compound  case  functional  HOMO energy [eV]  orbital energy of the possibly diffuse LUMO [eV]  solvation energy ΔE_solv in implicit solvent [kJ mol⁻¹]  μ [D]
aqueous [Ge(C4H4O6)(H2O)] complex  distorted trigonal pyramidal, singlet, ligand bound by 1 alcohol O and 1 carboxyl O, protonated at alcohol O and carboxyl O; ligand, in any protonation state: L-tartrate  ωB97M-V/SMD//B3LYP-D4 with no outer waters  -9.920  0.805  -136.8  10.56
aqueous [Te(C6H4O2)(OH)2] complex  seesaw, singlet, ligand bound by 2 phenolic O; ligand, in any protonation state: catecholate  ωB97M-V/SMD//B3LYP-D4 with no outer waters  -8.161  0.156  -84.1  3.70